Simulation summary

At the SCAN+rVV10 level, GaAlN2 in R-3m, No. 166 shows an atomic volume of 8.8 Å³ per atom.
As measured, unstrained ZnTe (sphalerite, F-43m) has a band gap of 2.25 eV (at Γ). At the CAM-B3LYP level, ZnTe in F-43m (+1% uniaxial strain along [111]) shows a computed band-gap energy of 4.68 eV.